Simulation summary

the aqueous oxidation of the Si-Si bond of Si(SiH3)(OH)2-SiH3 (a cluster model of silicon) by H2O2, 3 further explicit waters, etchant at 1 mol/L, multistep oxidation; ωB97M-V/C-PCM//B3LYP-D4 (remark: this method missed its lab check); Gibbs energy barrier at 25 °C (largest rise from the reactants or any minimum reached first): 88.0 kJ/mol; log10 of the Eyring rate per bond in s⁻¹ (25 °C, 1 mol/L of etchant): -2.6
Ge–Si bond-breaking reaction with two HF in aqueous etching of SiGe, modeled by the Ge(SiH3)(OH)2-SiH3 cluster, associative alternative to the most favorable pathway found, 1 M etchant as a preformed complex, 3 added explicit waters; ωB97M-V/SMD//B3LYP-D4 (remark: this method missed its lab check; ωB97M-V's barriers for Ge and SiGe are far above those from measured etch rates); Gibbs energy barrier at 25 °C (largest rise from the reactants or any minimum reached first): 152.2 kJ/mol
aqueous oxidation of the Si-Si bond of Si(OH)-Si under the dimer of a nine-atom cage cut from Si(100) and capped with H (a cluster model of silicon) by HO2⁻, 3 additional explicit water molecules, 1 M etchant, stepwise oxidation; LC-ωPBE-D3(BJ)/SMD//B3LYP-D4 (remark: this method missed its lab check); Gibbs energy barrier at 25 °C (largest rise from the reactants or any minimum reached first): 58.1 kJ/mol; log10 of the Eyring rate per bond in s⁻¹ (25 °C, 1 mol/L of etchant): 2.6
wet chemical oxidation of the Si-Si bond in silicon (cluster model SiH2(OH)-SiH2OH) by aqueous HO2⁻, 3 additional explicit water molecules, 1 M etchant, stepwise oxidation; ωB97M-V/C-PCM//B3LYP-D4 (remark: this method missed its lab check); Gibbs energy barrier at 25 °C (largest rise from the reactants or any minimum reached first): 32.3 kJ/mol; log10 of the Eyring rate per bond in s⁻¹ (25 °C, 1 mol/L of etchant): 7.1
aqueous Si-O scission with F⁻ as the etching species (Si(OSiH3)2(OH)-OSiH3 cluster for SiO2), 3 extra explicit H2O, [etchant] = 1 M, associative pathway; ωB97M-V/SMD//B3LYP-D4 (remark: this method missed its lab check); Gibbs energy barrier at 25 °C (largest rise from the reactants or any minimum reached first): 73.8 kJ/mol; log10 of the Eyring rate per bond in s⁻¹ (25 °C, 1 mol/L of etchant): -0.1; log10 of the second-order Eyring rate constant per bond in L mol⁻¹ s⁻¹ (25 °C, dilute limit): -0.1
aqueous cleavage of the Si-H bond of Si(SiH3)(PH2)(OH)-H (a cluster model of silicon with phosphorus) by F⁻, 3 additional explicit water molecules, 1 M etchant, associative pathway, not the lowest path found; r2SCAN-D4/SMD//B3LYP-D4 (remark: this method missed its lab check); Gibbs energy barrier at 25 °C (largest rise from the reactants or any minimum reached first): 65.1 kJ/mol
aqueous-phase reaction of H2O with Si(OH)3-SiH3 (Si cluster model) that breaks the Si-Si bond, 3 additional explicit water molecules, pure water, associative mechanism; DLPNO-CCSD(T)/CBS//B3LYP-D4 plus ωB97M-V/SMD solvation (remark: this method missed its lab check); Gibbs energy barrier at 25 °C (largest rise from the reactants or any minimum reached first): 111.8 kJ/mol; log10 of the Eyring rate per bond in s⁻¹ (25 °C, in pure water): -6.8
the aqueous cleavage of the Sc-O bond of Sc(OH)2(H2O)-OSc(OH)2(H2O) (a cluster model of Sc2O3) by F⁻, 3 further explicit waters, etchant at 1 mol/L, a path on which the metal first binds the new group; ωB97M-V/SMD//B3LYP-D4 (remark: this method missed its lab check; the metal has fewer neighbors than in many solids, so may react far more easily than its film; the metal may hold too few waters; ωB97M-V's barriers on metals are below measured ones; forms with a further bridge, which can be much lower, were left out); Gibbs energy barrier at 25 °C (largest rise from the reactants or any minimum reached first): 47.6 kJ/mol; log10 of the Eyring rate per bond in s⁻¹ (25 °C, 1 mol/L of etchant): 4.4
Si-Si scission by HF2⁻(aq) (Si model cluster: Si(SiH3)2(OH)-SiH3), 3 extra explicit H2O, [etchant] = 1 M, associative pathway; r2SCAN-D4/SMD//B3LYP-D4 (remark: this method missed its lab check; rough, as its top isn't a saddle); Gibbs energy barrier at 25 °C (largest rise from the reactants or any minimum reached first): 75.0 kJ/mol; log10 of the Eyring rate per bond in s⁻¹ (25 °C, 1 mol/L of etchant): -0.3
aqueous cleavage of the Si-O bond of Si(OH)3-OPO(OH)2 (a cluster model of phosphosilicate glass) by F⁻, 3 extra explicit H2O, [etchant] = 1 M, associative pathway; LC-ωPBE-D3(BJ)/SMD//B3LYP-D4 (remark: this method missed its lab check); Gibbs energy barrier at 25 °C (largest rise from the reactants or any minimum reached first): 29.8 kJ/mol; log10 of the Eyring rate per bond in s⁻¹ (25 °C, 1 mol/L of etchant): 7.6
the aqueous cleavage of the Ge-Ge bond of GeH(GeH3)F-GeH3 (a cluster model of germanium) by HF2⁻, 3 further explicit waters, etchant at 1 mol/L, an alternative to the lowest path found, direct path with no adduct; ωB97M-V/SMD//B3LYP-D4 (remark: this method missed its lab check; rough, as a constrained structure stands in for a saddle; ωB97M-V's barriers for Ge and SiGe are far above those from measured etch rates); Gibbs energy barrier at 25 °C (largest rise from the reactants or any minimum reached first): 137.5 kJ/mol
Si-O bond-breaking step in the acid hydrolysis of borosilicate glass by aqueous H3O⁺ (cluster model Si(OH)3-OB(OH)2), 3 extra explicit H2O, [etchant] = 1 M, associative pathway; r2SCAN-D4/SMD//B3LYP-D4 (remark: this method missed its lab check; probably too high, as the hydronium must stay beside the bond); Gibbs energy barrier at 25 °C (largest rise from the reactants or any minimum reached first): 76.7 kJ/mol; log10 of the Eyring rate per bond in s⁻¹ (25 °C, 1 mol/L of etchant): -0.6
aqueous cleavage of the Si-C bond of Si(OH)3-CH2SiH3 (a cluster model of SiC or SiCO) by water (helped by NH3), 3 extra explicit H2O, [etchant] = 1 M, associative pathway; r2SCAN-D4/SMD//B3LYP-D4 (remark: this method missed its lab check); Gibbs energy barrier at 25 °C (largest rise from the reactants or any minimum reached first): 126.2 kJ/mol; log10 of the Eyring rate per bond in s⁻¹ (25 °C, 1 mol/L of etchant): -9.3
the aqueous cleavage of the Si-O bond of Si(OSiH3)2F-OSiH3 (a cluster model of SiO2) by water (helped by HF), 3 further explicit waters, etchant at 1 mol/L, associative path; ωB97M-V/C-PCM//B3LYP-D4 (remark: this method missed its lab check); Gibbs energy barrier at 25 °C (largest rise from the reactants or any minimum reached first): 81.7 kJ/mol; log10 of the Eyring rate per bond in s⁻¹ (25 °C, 1 mol/L of etchant): -1.5
aqueous cleavage of the Si-O bond of Si(OH)2-O in the ring Si(OH)2O(Si(OH)2O)2 (a cluster model of strained SiO2) by water, alt. to lowest path found, associative mechanism, pure H₂O, 3 additional explicit H₂O; LC-ωPBE-D3(BJ)/SMD//B3LYP-D4 (remark: this method missed its lab check); Gibbs energy barrier at 25 °C (largest rise from the reactants or any minimum reached first): 104.3 kJ/mol
breaking of the Si-O bond in a cluster model of SiO2, Si(OH)3-OSi(OH)3, on reaction with OH⁻ in the aqueous phase, no further explicit waters, etchant at 1 mol/L, associative path; ωB97M-V/C-PCM//B3LYP-D4 (remark: this method missed its lab check; with so few waters the separated reactants lie too high, so the etchant seems too reactive); Gibbs energy barrier at 25 °C (largest rise from the reactants or any minimum reached first): 40.7 kJ/mol; log10 of the Eyring rate per bond in s⁻¹ (25 °C, 1 mol/L of etchant): 5.7